The (103) surface of Sr2Pt3CuSi4 [P-4m2] was studied in the study of a molecule's splitting in DFT (r2SCAN, on a path from the gas that only a learned potential relaxed) (remark: on the CuSi side of (103)), where its barrier to splitting gaseous H2S in r2SCAN equals 0.00 eV.

Hf2TiN [P63/mmc] was studied in r²SCAN, where its shear modulus equals 89 GPa and its Young's modulus equals 224 GPa.